Computed values

Crystal; Symmetry; Functional; Result
Co6 Mo1 V1; P6̄m2; r2SCAN meta-GGA; "quadrupole coupling size (Mo) 1.33 MHz; highest NQR line (Mo) 0.400 MHz"
Cs1 O6 Sb1 Te1; P312; r2SCAN meta-GGA; "quadrupole coupling size (Sb) 59.3 MHz; highest NQR line (Sb) 17.8 MHz; field gradient Vzz (Te) 3.23 ×10²¹ V/m²; field gradient's asymmetry (Te) 0.00; field gradient Vzz (O) 11.0 ×10²¹ V/m²; field gradient's asymmetry (O) 0.84"
Hf7 Sc1 Zr2; Cmmm; r2SCAN meta-GGA; "quadrupole coupling size (Zr) 13.7 MHz; highest NQR line (Zr) 3.71 MHz"
F4 Na1 Ni1; P2₁/c; r²SCAN+U; "quadrupole coupling size (Ni) 21.5 MHz; highest NQR line (Ni) 10.8 MHz"
CaPdVO5; P-1; r2SCAN meta-GGA; "quadrupole coupling size (V) 3.81 MHz; highest NQR line (V) 0.730 MHz"
Fe2 Ga1 Zr1; Pmma; r2SCAN meta-GGA; "quadrupole coupling size (Ga) 26.9 MHz; highest NQR line (Ga) 14.1 MHz"
Co1 Ni3 Sc2 Si4; P4̄m2; r2SCAN meta-GGA; "quadrupole coupling size (Co) 10.8 MHz; highest NQR line (Co) 2.32 MHz"
Ag1 Cs1 P1 Rb1; Ama2; r²SCAN+rVV10; "quadrupole coupling size (Rb) 12.3 MHz; highest NQR line (Rb) 6.21 MHz; field gradient Vzz (Ag) -23.3 ×10²¹ V/m²; field gradient's asymmetry (Ag) 0.08; field gradient Vzz (P) -2.75 ×10²¹ V/m²; field gradient's asymmetry (P) 0.50"
Ba2 S3 Se1 Zr1; Immm; r²SCAN+rVV10; "quadrupole coupling size (Zr) 15.6 MHz; highest NQR line (Zr) 4.62 MHz; field gradient Vzz (Se) -2.50 ×10²¹ V/m²; field gradient's asymmetry (Se) 0.03"
Al1 Bi1 K2 Te4; I4̄2m; r²SCAN+rVV10; "quadrupole coupling size (Bi) 31.6 MHz; highest NQR line (Bi) 5.27 MHz; field gradient Vzz (Al) -0.34 ×10²¹ V/m²; field gradient's asymmetry (Al) 0.00; quadrupole coupling size (Al) 1.22 MHz; highest NQR line (Al) 0.365 MHz"
F6 Sr1 V2; P3̄1m; r²SCAN+U; "quadrupole coupling size (V) 0.452 MHz; highest NQR line (V) 0.097 MHz; field gradient Vzz (F) -4.62 ×10²¹ V/m²; field gradient's asymmetry (F) 0.24"
Ca1 In1 Pt2; P6₃/mmc; r2SCAN meta-GGA; "quadrupole coupling size (In) 310 MHz; highest NQR line (In) 51.6 MHz"
La4 Mg1 Pd1; F4̄3m; r2SCAN meta-GGA; "quadrupole coupling size (Pd) 224 MHz; highest NQR line (Pd) 67.1 MHz"
Cr1 F6 Ti1; I4/mmm; r²SCAN+U; "quadrupole coupling size (Ti) 25.7 MHz; highest NQR line (Ti) 5.50 MHz"
BiMn2Cl8; P-1; r²SCAN+U+rVV10; "quadrupole coupling size (Mn) 10.8 MHz; highest NQR line (Mn) 3.16 MHz"
CaGaAl; C2/m; r2SCAN meta-GGA; "quadrupole coupling size (Ga) 10.5 MHz; highest NQR line (Ga) 5.54 MHz; field gradient Vzz (Al) -0.94 ×10²¹ V/m²; field gradient's asymmetry (Al) 0.95; quadrupole coupling size (Al) 3.33 MHz; highest NQR line (Al) 0.888 MHz"
LiTa2H6; C2/m; r2SCAN meta-GGA; "quadrupole coupling size (Ta) 209 MHz; highest NQR line (Ta) 44.1 MHz"
CaCo2Si; R-3m; r2SCAN meta-GGA; "quadrupole coupling size (Co) 44.4 MHz; highest NQR line (Co) 9.52 MHz; field gradient Vzz (Si) 6.07 ×10²¹ V/m²; field gradient's asymmetry (Si) 0.00"
Al1 Co1 Sc1; Pnma; r2SCAN meta-GGA; "quadrupole coupling size (Co) 30.5 MHz; highest NQR line (Co) 6.31 MHz; field gradient Vzz (Al) -1.89 ×10²¹ V/m²; field gradient's asymmetry (Al) 0.04; quadrupole coupling size (Al) 6.69 MHz; highest NQR line (Al) 2.01 MHz"
Cu1 Ge1 Tb1; P6₃mc; r2SCAN meta-GGA; "quadrupole coupling size (Ge) 5.18 MHz; highest NQR line (Ge) 0.863 MHz"
LaMgGa; Pnma; r2SCAN meta-GGA; "quadrupole coupling size (Mg) 0.445 MHz; highest NQR line (Mg) 0.127 MHz; field gradient Vzz (Ga) -3.88 ×10²¹ V/m²; field gradient's asymmetry (Ga) 0.03; quadrupole coupling size (Ga) 16.0 MHz; highest NQR line (Ga) 8.02 MHz"
Nb1 Pd2 Pt5; I4/mmm; r2SCAN meta-GGA; "quadrupole coupling size (Pd) 23.1 MHz; highest NQR line (Pd) 6.93 MHz"
La1 Pd1 Sc1 Te3; P2₁/m; r²SCAN+rVV10; "quadrupole coupling size (Sc) 4.06 MHz; highest NQR line (Sc) 0.827 MHz"
Ba2 Bi1 Te4; C2/m; r²SCAN+rVV10; "quadrupole coupling size (Bi) 161 MHz; highest NQR line (Bi) 26.5 MHz"
Ba1 Ca1 La2 Ni1; P4/mmm; r2SCAN meta-GGA; "quadrupole coupling size (Ca) 5.78 MHz; highest NQR line (Ca) 1.24 MHz; field gradient Vzz (La) -5.17 ×10²¹ V/m²; field gradient's asymmetry (La) 0.77; quadrupole coupling size (La) 25.7 MHz; highest NQR line (La) 5.17 MHz"
Hf2TaFe; P4/mmm; r2SCAN meta-GGA; "quadrupole coupling size (Ta) 317 MHz; highest NQR line (Ta) 68.0 MHz; field gradient Vzz (Fe) 0.37 ×10²¹ V/m²; field gradient's asymmetry (Fe) 0.00"
K2Li2PaTe4; C2/m; r²SCAN+rVV10; "quadrupole coupling size (Li) 0.025 MHz; highest NQR line (Li) 0.014 MHz"
GeOF2; C2/m; r²SCAN+rVV10; "quadrupole coupling size (O) 8.12 MHz; highest NQR line (O) 2.20 MHz"
Zr3TaS8; R-3m; r²SCAN+rVV10; "quadrupole coupling size (Ta) 746 MHz; highest NQR line (Ta) 160 MHz"
Ir2 Mn1 Ti1; P4/mmm; r2SCAN meta-GGA; "quadrupole coupling size (Mn) 8.21 MHz; highest NQR line (Mn) 2.46 MHz"
La2 N1 Te1; Cccm; r²SCAN+rVV10; "quadrupole coupling size (N) 0.523 MHz; highest NQR line (N) 0.462 MHz; field gradient Vzz (Te) 3.77 ×10²¹ V/m²; field gradient's asymmetry (Te) 0.54"
Ga2 La1 Ni1; Cmmm; r2SCAN meta-GGA; "quadrupole coupling size (Ni) 13.1 MHz; highest NQR line (Ni) 6.61 MHz"